Simulation summary

crystal  case  theory  average length of the Ir–O bonds [Å]  shortest intermolecular F···C distance [Å]  minimum intermolecular F–F distance [Å]  shortest intermolecular F···H distance [Å]  shortest intermolecular Ir···F distance [Å]
solid Ir(hfac)3  molecular crystal, space group P21/c, 4 formula units per primitive cell, hypothetical packing copied from the Cr analogue  rev-vdW-DF2  2.010  2.98  2.74  2.54  3.98